r²SCAN on HSE06 geometries run on wurtzite OZn, ruthenium-on-zinc substitution, charge 0, spin 2, about Cs symmetry, nucleus: Zn with 4 O at 1.96 to 1.98 Å, 3.13 Å from the atom with the most spin, mean of 2 alike (remark: the isotropic part lacks core polarization) finished: isotropic ⁶⁷Zn hyperfine coupling a = -0.69 MHz, axial ⁶⁷Zn hyperfine coupling b (A∥ = a + 2b) = -0.19 MHz
PBEsol on HSE06 geometries run on diamond cubic Si, pair made of a substitutional zinc impurity and a chromium interstitial, charge 0, spin 2, about Cs symmetry, nucleus: Zn with 4 Si at 2.28 to 2.53 Å and 1 Cr at 2.45 Å, part of the defect, 2.45 Å from the atom with the most spin (remark: the isotropic part lacks core polarization) finished: isotropic ⁶⁷Zn hyperfine coupling a = 2.37 MHz, axial ⁶⁷Zn hyperfine coupling b (A∥ = a + 2b) = -1.06 MHz
DD-PBE0 on HSE06 geometries run on monoclinic Ga2O3, pair made of a silicon-on-gallium substitution and a zinc-on-gallium substitution, charge +1, spin 1/2, on the Ga site with 4 O at a mean 1.84 Å and the Ga site with 4 O at a mean 1.84 Å, about C1 symmetry, nucleus: Zn with 4 O at 1.88 to 2.02 Å, part of the defect, 2.02 Å from the atom with the most spin (remark: the isotropic part lacks core polarization) finished: isotropic ⁶⁷Zn hyperfine coupling a = -11.9 MHz, axial ⁶⁷Zn hyperfine coupling b (A∥ = a + 2b) = -1.10 MHz
r²SCAN on HSE06 geometries run on rutile SnO2 (P42/mnm), Zn on Sn's site, charge +1, spin 3/2, about Cs symmetry, nucleus: Zn with 3 O at 1.94 to 1.95 Å, part of the defect, 2.36 Å from the atom with the most spin (remark: a lower, rearranged state exists; the isotropic part lacks core polarization) finished: isotropic ⁶⁷Zn hyperfine coupling a = -7.37 MHz, axial ⁶⁷Zn hyperfine coupling b (A∥ = a + 2b) = 0.89 MHz
HSE06 run on zinc blende GaP, pair made of an oxygen-on-phosphorus substitution and a zinc-on-gallium substitution, charge -1, spin 1/2, about Cs symmetry, nucleus: Zn with 1 O at 2.12 Å and 3 P at 2.38 to 2.40 Å, part of the defect, 3.61 Å from the atom with the most spin (remark: this charge is never the stable one; rough, as it's sensitive to the k-mesh; the isotropic part lacks core polarization) finished: isotropic ⁶⁷Zn hyperfine coupling a = 2.08 MHz, axial ⁶⁷Zn hyperfine coupling b (A∥ = a + 2b) = 0.79 MHz
r²SCAN on HSE06 geometries run on alpha-Al2O3 (R-3c), pair made of an yttrium-on-aluminum substitution and a zinc-on-aluminum substitution, charge 0, spin 1/2, about C1 symmetry, nucleus: Zn with 5 O at 1.90 to 2.24 Å, part of the defect, 2.42 Å from the atom with the most spin (remark: the isotropic part lacks core polarization) finished: isotropic ⁶⁷Zn hyperfine coupling a = -14.7 MHz, axial ⁶⁷Zn hyperfine coupling b (A∥ = a + 2b) = -4.45 MHz
r²SCAN on HSE06 geometries run on GaInO4Zn (P2/m), pair made of a nitrogen-on-oxygen substitution and a nitrogen-on-oxygen substitution, Ga and Zn ordered in rows, charge -1, spin 1/2, on the O site with 2 Ga and 2 Zn at a mean 2.03 Å and the O site with 2 Ga and 2 Zn at a mean 2.03 Å, about C1 symmetry, nucleus: Zn with 1 N at 1.98 Å and 3 O at 1.98 to 2.01 Å, 1.98 Å from the atom with the most spin (remark: the isotropic part lacks core polarization) finished: isotropic ⁶⁷Zn hyperfine coupling a = -25.7 MHz, axial ⁶⁷Zn hyperfine coupling b (A∥ = a + 2b) = -1.73 MHz
r²SCAN on HSE06 geometries run on diamond-cubic Ge (Fd-3m), zinc interstitial, at the measured lattice, charge +1, spin 1/2, about Td symmetry, nucleus: Zn with 10 Ge at 2.56 to 2.88 Å, part of the defect and with the most spin (remark: probably depends on the cell's size; the isotropic part lacks core polarization) finished: isotropic ⁶⁷Zn hyperfine coupling a = 833 MHz, axial ⁶⁷Zn hyperfine coupling b (A∥ = a + 2b) = 0.00 MHz